DFT results

Task: estimate the r2SCAN+rVV10 result for ZrO<sub>2</sub>:(Ge,Ti) in the polar Pca2₁ phase, on 3.12% and 3.12% of cation sites respectively (σ = 0, single SQS configuration, Zr<sub>30</sub>GeTiO<sub>64</sub>) (remark: not checked against measurements).
Answer: calculated electronic band gap (counting any defect levels) 3.4 eV

Q: What does HSE06 on r2SCAN+rVV10 geometries give for polar orthorhombic (Pca21) HfO2 with uncompensated vacancies on 3.12% of the O sites ((111) film at 0% biaxial strain, Hf32O62 cell, lowest unconstrained path found for polarization reversal in 32 formula units)?
A: The calculated electronic band gap (at the transition state) is 2.2 eV.

Task: estimate the HSE06 on r2SCAN+rVV10 geometries result for monolayer SnSSe on monolayer SnSe<sub>2</sub>, S-Sn-Se from the bottom, in AbC BcA stacking (stacking sequence read from the bottom up, capital letters denote anions, lattice-matched by strain) (remark: not checked against measurements).
Answer: calculated electronic band gap 1.1 eV

Q: What does HSE06 on r2SCAN+rVV10 geometries give for ZrO<sub>2</sub>:(Sr,Mo) in the polar Pca2₁ phase, on 6.25% and 6.25% of cation sites respectively (σ = 0, single SQS configuration, Zr<sub>28</sub>Sr<sub>2</sub>Mo<sub>2</sub>O<sub>64</sub>) (remark: not checked against measurements)?
A: The calculated electronic band gap (counting any defect levels) is 3.3 eV.

Q: What does HSE06 give for Sr:Hf<sub>0.5</sub>Zr<sub>0.5</sub>O<sub>2</sub>, tetragonal P42/nmc, 3.12% cation-site substitution with 1.56% compensating and 1.56% additional uncompensated O-site vacancies (σ = 0, single SQS configuration, Zr<sub>16</sub>Hf<sub>15</sub>SrO<sub>62</sub>) (remark: not checked against measurements; the tetragonal cell is distorted, and is tetragonal only on average)?
A: The calculated electronic band gap (counting any defect levels) is 2.3 eV.

Q: What does DD-PBE0 on r2SCAN+rVV10 geometries give for P/N co-substituted anatase TiO<sub>2</sub> with 1 P on the Ti sublattice and 1 N on the O sublattice per 16 f.u. (lowest-energy config. found, stress σ = 0, s.g. P1) (remark: not checked against measurements)?
A: The calculated electronic band gap is 3.3 eV.

Task: estimate the HSE06 on r2SCAN+rVV10 geometries result for a 5-layer stack of H-MoTe2 in AbA CaC AbA BcB CaC stacking (atomic planes listed from the bottom, A/B/C for anions and a/b/c for cations) (remark: not checked against measurements).
Answer: calculated electronic band gap 1.3 eV

Task: estimate the HSE06 on r2SCAN+rVV10 geometries result for beryllium-doped wurtzite ZnO (8.33% of cation sites) ((0001)-oriented film at -1% biaxial strain, single Zn<sub>44</sub>Be<sub>4</sub>O<sub>48</sub> special quasirandom structure, lowest unconstrained polarization-switching path found for 48 formula units).
Answer: calculated electronic band gap (at the transition state) 2.8 eV

Task: estimate the HSE06 result for cation-deficient wurtzite Zn<sub>0.67</sub>Mg<sub>0.33</sub>O with 4.17% of cation sites vacant to compensate Si on 4.17% of cation sites (σ = 0, single SQS configuration, Zn<sub>28</sub>Mg<sub>16</sub>Si<sub>2</sub>O<sub>48</sub>) (remark: this method missed its lab check).
Answer: calculated electronic band gap (counting any defect levels) 2.9 eV

Task: estimate the LDA result for P21/c Hf<sub>0.5</sub>Zr<sub>0.5</sub>O<sub>2</sub> with 6.25% of the cations replaced by Pr, charge-balanced by O vacancies at 1.56% site concentration (σ = 0, single SQS configuration, Hf<sub>15</sub>Zr<sub>15</sub>Pr<sub>2</sub>O<sub>63</sub>) (remark: not checked against measurements; 4f levels left out).
Answer: calculated electronic band gap (counting any defect levels) 3.6 eV

Q: What does HSE06 on r2SCAN+rVV10 geometries give for antipolar orthorhombic (Pbca) HfO2 with N on 3.12% of the anion sites and F on 3.12% of the anion sites (Hf<sub>32</sub>O<sub>60</sub>N<sub>2</sub>F<sub>2</sub> periodic cell, no epitaxial constraint, relaxed lattice) (remark: not checked against measurements)?
A: The calculated electronic band gap (counting any defect levels) is 5.4 eV.

Q: What does HSE06 on r2SCAN+rVV10 geometries give for zinc blende Al<sub>0.67</sub>Sc<sub>0.33</sub>N co-doped with 8.33% Ca and 8.33% Ti on the cation sites (σ = 0, single SQS configuration, Al<sub>24</sub>Sc<sub>16</sub>Ti<sub>4</sub>Ca<sub>4</sub>N<sub>48</sub>) (remark: this method missed its lab check)?
A: The calculated electronic band gap (counting any defect levels) is 2.9 eV.

Q: What does HSE06 on r2SCAN+rVV10 geometries give for a 180° domain wall of (010) orientation in HfO<sub>2</sub> in its polar orthorhombic Pca2_1 structure (tetragonal distortion flipped, polar layers in registry (local Pbca), strain perpendicular to P of 0% along a, -3% along b) (remark: not checked against measurements)?
A: The calculated electronic band gap (of a single domain, on the supercell's k-mesh) is 6.1 eV.

Q: What does r2SCAN+rVV10 give for monoclinic (P21/c) Hf<sub>0.5</sub>Zr<sub>0.5</sub>O<sub>2</sub> with Se on 6.25% of the anion sites (σ = 0, single SQS configuration, Hf<sub>16</sub>Zr<sub>16</sub>O<sub>60</sub>Se<sub>4</sub>) (remark: not checked against measurements)?
A: The calculated electronic band gap (counting any defect levels) is 2.0 eV.

Q: What does HSE06 on r2SCAN+rVV10 geometries give for ZrO<sub>2</sub>:(Mg,Mo) in the polar Pca2₁ phase, on 3.12% and 3.12% of cation sites respectively (stress-free, single Zr<sub>30</sub>MgMoO<sub>64</sub> special quasirandom structure, collective polarization reversal through the Pbcm intermediate with oxygen crossing the cation planes)?
A: The calculated electronic band gap (at the transition state) is 3.1 eV.

Task: estimate the HSE06 on r2SCAN+rVV10 geometries result for wurtzite GaN with Li on 8.33% of the cation sites and Ti on 16.7% of the cation sites (stress-free, one quasi-random Ga36Ti8Li4N48 cell, lowest unconstrained path found for polarization reversal in 48 formula units).
Answer: calculated electronic band gap (at the transition state) 2.3 eV